Crystal	Symmetry	Case	Method	¹³C Fermi contact term a [MHz]	Dipolar ¹³C hyperfine coupling constant T (A∥ = a<sub>iso</sub> + 2T) [MHz]	Voronoi atomic spin population ρ [electrons]
4H-SiC	P63mc	B on C's site next to Cl on C's site, 4H polytype, charge +1, spin 1/2, on the hexagonal site of C and the quasi-cubic site of C, about Cs symmetry, nucleus: C with 4 Si at 1.83 to 1.91 Å, 1.83 Å from the atom with the most spin, mean of 2 alike	PBEsol on HSE06 geometries	29.8	1.90	0.032
cubic diamond (carbon)	-	Pt<sub>C</sub>, charge +1, spin 1/2, about C3v symmetry, nucleus: C with 4 C at 1.49 to 1.56 Å, 4.35 Å from the atom with the most spin, mean of 3 alike	DD-PBE0 on HSE06 geometries	8.61	1.76	0.018